First-principles data

Crystal & Case & Functional & Remark & Result \\
\hline
α-cristobalite SiO$_{2}$ (101) with silanol number α$_{OH}$ = 4.9 nm⁻² (single silanols) & C atom (in C6H16HfN2; bonded to 2 H, N and C; one of 2 alike) of the adsorbed product of the step O-H* + O-Hf(NEtMe)3* → (O)2Hf(NEtMe)2* + HNEtMe (earlier: Hf(NEtMe)4 binds at O-H and loses NEtMe as HNEtMe), surface concentration Γ = 0.61 nm⁻² & r²SCAN+rVV10 & the product may have lower forms & bond length C-H 1.10 Å; bond length C-N 1.45 Å; bond length C-C 1.52 Å; height above the adsorbate-free surface's top heavy atom 3.0 Å \\
amorphous HfO$_{2}$ surface at a coverage of 6.7 OH per nm² & C atom (bonded to H, O and C) of intact adsorbed benzaldehyde, surface concentration Γ = 0.84 nm⁻² & r²SCAN+rVV10 & one small patch, and a learned potential made the glass & bond length C-H 1.10 Å; bond length C-O 1.23 Å; bond length C-C 1.45 Å; height above the adsorbate-free surface's top heavy atom -1.2 Å \\
Si(111):H with a single H on every topmost Si atom & C atom (in C2H5O2; bonded to H, 2 O and C) of reacted acetic acid (turned into C2H5O2 (with H from the slab, on Si)), surface concentration Γ = 0.87 nm⁻² & r²SCAN+rVV10 & other products may be lower & bond length C-H 1.10 Å; shortest bond length C-O 1.41 Å; longest bond length C-O 1.42 Å; bond length C-C 1.51 Å; height above the adsorbate-free surface's top heavy atom 2.6 Å \\
amorphous Al2O3 with 7.2 F per nm² & C atom (bonded to 3 H and C; C-C 1.53 Å) of intact adsorbed AlEt3, coverage 0.90 per nm² & r²SCAN+rVV10 & one small patch, and a learned potential made the glass; the surface is metastable, as it has a lower form; partly dissociated, with a bond stretched by over 18%; a bond of the surface opens & bond length C-H 1.09 Å; height above the adsorbate-free surface's top heavy atom 1.5 Å \\
β-Si3N4(0001) with 6.0 F and 6.0 NH per nm² & C atom (in C2H6Al; bonded to 3 H and Al; one of 2 alike) of reacted AlMe3 (split into C2H6AlF (with F from the slab, with no bond to the surface) and CH3 (on Si)), surface concentration Γ = 0.67 nm⁻² & r²SCAN+rVV10 & other products may be lower & bond length C-H 1.09 Å; bond length C-Al 1.94 Å; height above the adsorbate-free surface's top heavy atom 2.7 Å \\
clean (110) surface of molybdenum & C atom (bonded to 2 H and 2 C) of intact adsorbed butanal, surface concentration Γ = 0.89 nm⁻² & r²SCAN+rVV10 & - & bond length C-H 1.10 Å; shortest bond length C-C 1.52 Å; longest bond length C-C 1.53 Å; height above the adsorbate-free surface's top heavy atom 3.6 Å \\
bare Ru(0001) & C atom (in C2H6Al; bonded to 3 H and Al, and to Ru of the surface) of the adsorbed product of the step AlMe3 → AlMe2* + Me*, coverage 0.99 per nm² & r²SCAN+rVV10 & the product may have lower forms & bond length C-H 1.10 Å; bond length C-Al 2.21 Å; bond length C-Ru (to the surface) 2.27 Å; height above the adsorbate-free surface's top heavy atom 2.3 Å \\